Simulation summary

* hafnium niobium sulfide (Hf3NbS8) [P-3m1]: SOGGA average DOS within approximately ±0.4 eV of the Fermi level 0.233 states/eV per atom
* CuS2 (copper disulfide) [R-3m], neutral Cu_{S} center, 24-atom simulation cell: DFT-HSE06 average DOS within approximately ±0.4 eV of the Fermi level 0.326 states/eV per atom
* strontium nickel copper antimonide (Sr2NiCuSb2) [P-6m2]: BEEF-vdW (remark: doubtful) average DOS within approximately ±0.4 eV of the Fermi level 0.501 states/eV per atom
* Au-Sn compound Au2Sn3 [R-3c]: DFT-r2SCAN average DOS within approximately ±0.4 eV of the Fermi level 0.416 states/eV per atom
* La-Pt compound La3Pt4 [R-3], Ca_{La} center, substituted fraction x = 1/12: DFT-HSE06 average DOS within approximately ±0.4 eV of the Fermi level 0.358 states/eV per atom
* Rh-Pt compound Rh5Pt [P-62m]: DFT-PBEsol average DOS within approximately ±0.4 eV of the Fermi level 1.700 states/eV per atom
* AgTaS3 [Cmcm], Mg substituting for Ag, 1 in 6: r²SCAN+SOC average DOS within approximately ±0.4 eV of the Fermi level 0.148 states/eV per atom
* Zr-Au-Ga compound Zr4AuGa [P4/mcc], neutral Au_{i} center, 24-atom simulation cell: DFT-PBEsol average DOS within approximately ±0.4 eV of the Fermi level 1.024 states/eV per atom
* Nb5MoSn2 [P-4m2]: SG4 average DOS within approximately ±0.4 eV of the Fermi level 1.024 states/eV per atom
* YPd2Al [P63/mmc]: HSE12s average DOS within approximately ±0.4 eV of the Fermi level 0.477 states/eV per atom
* AlB2 (aluminum diboride) [P6/mmm], Mo_{Al} center, substituted fraction x = 1/24: DFT-HSE06 (remark: doubtful) average DOS within approximately ±0.4 eV of the Fermi level 0.108 states/eV per atom
* barium palladium germanide (BaPd6Ge4) [P-6m2]: DFT-HSE06 average DOS within approximately ±0.4 eV of the Fermi level 0.348 states/eV per atom
* L10 CoPt, W_{Pt} center, substituted fraction x = 1/16: DFT-r2SCAN average DOS within approximately ±0.4 eV of the Fermi level 0.872 states/eV per atom, DOS spin polarization near EF -56.13 %, total spin magnetic moment of the cell 35.78 μB, largest local spin magnetic moment μ_spin 2.140 μB
* HfZrW4 [F-43m]: optB88-vdW average DOS within approximately ±0.4 eV of the Fermi level 0.489 states/eV per atom
* barium copper oxide (Ba2CuO3) [Immm]: MS0 average DOS within approximately ±0.4 eV of the Fermi level 0.117 states/eV per atom
* VCrIr6 [P-6m2]: MS-B86bl average DOS within approximately ±0.4 eV of the Fermi level 0.619 states/eV per atom
* yttrium carbide (Y4C5) [Pbam], Ge_{C} center (site 3 of 3), substituted fraction x = 1/20: DFT (LDA) average DOS within approximately ±0.4 eV of the Fermi level 0.332 states/eV per atom
* rock-salt titanium monocarbide: DFT-r2SCAN average DOS within approximately ±0.4 eV of the Fermi level 0.139 states/eV per atom
* Hf-V-Mo-W compound HfV8Mo2W [P3m1]: DFT (LDA) average DOS within approximately ±0.4 eV of the Fermi level 0.841 states/eV per atom
* Ga3B5N7As [R3m], Be_{B} center (site 3 of 5), dopant: Be, 5%: r²SCAN+D3(BJ) average DOS within approximately ±0.4 eV of the Fermi level 0.085 states/eV per atom
* TiHfTaSe6 [P1], neutral Ta vacancy, 36-atom cell: HISS average DOS within approximately ±0.4 eV of the Fermi level 0.203 states/eV per atom
* Ti-Co compound TiCo8 [I4/mmm], neutral Ti_{Co} center (next to 10 Co and 2 Ti), 27-atom simulation cell: r²SCAN+rVV10 (remark: doubtful) average DOS within approximately ±0.4 eV of the Fermi level 0.818 states/eV per atom, DOS spin polarization near EF -57.59 %, total spin magnetic moment of the cell 33.14 μB, largest local spin magnetic moment μ_spin 1.813 μB
* Ti-Pt-Pd compound TiPt9Pd2 [P4/mmm]: DFT (LDA) average DOS within approximately ±0.4 eV of the Fermi level 1.154 states/eV per atom
* tetragonal iron disilicide, Ru_{Si} center, substituted fraction x = 1/16: DFT-PBEsol average DOS within approximately ±0.4 eV of the Fermi level 0.457 states/eV per atom